DFT results

According to HSE06+D3(BJ), orpiment (As2S3) (P21/c) (-1.2% uniaxial strain along [001]) has a theoretical min. direct gap of 3.005 eV. When unstrained As2S3 (phase not stated) is measured, the smallest direct gap is 2.9 eV (single crystal, 10 K, strong direct-transition edge, optical absorption).

At the hybrid DFT (HSE06) level, W2GaC (R-3m, No. 166) shows a density of states N(E) averaged over approximately EF ± 0.2 eV of 0.628 states/eV per atom and a ⟨vF⟩ of 4.477 10⁵ m/s.